DFT results

crystal  symmetry  system  theory  result
(H₃O)₃Cd₃(HCl)₃I₆ClF₂  Cm, monoclinic  -  r2SCAN  bulk elastic modulus 11 GPa
Mn2FeRh4Sb  I41/amd  (102) surface  r2SCAN  WF 4.57 eV
Ba7SrPb6Ti2O24  R32  gap: HSE06, wavelength: 589, thickness: 500  r2SCAN  theoretical EP at the smallest direct gap 0.00 eV
YIn₅(BO₃)₆  P3̄, trigonal  -  r2SCAN  net magnetization 0.00 μ_B/atom
K₂Y₄C₆Te₅  P3̄m1, trigonal  -  r2SCAN+rVV10  formation enthalpy -0.96 eV/atom
MgWN₂  R3m, rhombohedral  (112̄0) slab  r2SCAN  E_surf 3.44 J/m2
Hf₃SnO₂(AsO₄)₄  Cm, monoclinic  -  r2SCAN  calculated density 5.73 g/cc; ΔE vs. competing phases 8 meV per atom; cohesive energy (E_coh) 5.50 eV/atom
MgZnSi₂P₄  I4̄, tetragonal  -  r2SCAN  formation enthalpy -0.45 eV/atom
NaYIr₄Si₄  P4/mmm, tetragonal  -  r2SCAN  bulk elastic modulus 158 GPa
SrPbSiO₅  C2/c, monoclinic  -  r2SCAN  theoretical Eg (direct) 2.29 eV
Mg₃₀HgZnSe₃₂  Pm3̄m, cubic  -  HSE06  theoretical band-gap energy 1.70 eV
BePtBr6  P-1  -  r2SCAN  net magnetization 0.00 μ_B/atom
Ti₂FeSi₂  C2/m, monoclinic  -  r2SCAN  atomic volume 13.9 Å^3/atom
Ti8O15  P-1  (010) surface  r2SCAN  WF 3.98 eV
SrCa₄Ni₅B₅N₅  P4/n, tetragonal  -  r2SCAN+rVV10  net magnetization 0.00 μ_B/atom
NiAs-type PtSn  P6₃/mmc, hexagonal  (101̄0) slab  r2SCAN  r²SCAN adsorption energy E_ads of molecularly adsorbed H₂S -0.16 eV